First-principles data

r²SCAN+U run on Nb4FeCu8Y3Sr8O32 [Imm2] (remark: the magnetic order is undecided) finished: maximum atomic magnetic moment μ_max = 3.89 μB, magnetisation μ0M = 0.08 T, energy of the lowest non-ferromagnetic order relative to the ferromagnetic state = -138 meV per magnetic atom
r²SCAN+rVV10 run on ScLiSb [P4/nmm] (remark: the magnetic order is undecided) finished: maximum atomic magnetic moment μ_max = 0.45 μB, magnetisation μ0M = 0.12 T, modulus of the electron spin polarization P(EF) = 34 %, energy of the lowest non-ferromagnetic order relative to the ferromagnetic state = 2 meV per magnetic atom
r²SCAN run on Ti4SnSb [P-6m2] finished: maximum atomic magnetic moment μ_max = 0.60 μB, magnetisation μ0M = 0.11 T, modulus of the electron spin polarization P(EF) = 49 %, energy of the lowest non-ferromagnetic order relative to the ferromagnetic state = 10 meV per magnetic atom
r²SCAN run on CoBa2Si2O7 [P-421m] finished: maximum atomic magnetic moment μ_max = 2.48 μB, magnetisation μ0M = 0.00 T, energy of the lowest non-ferromagnetic order relative to the ferromagnetic state = -6 meV per magnetic atom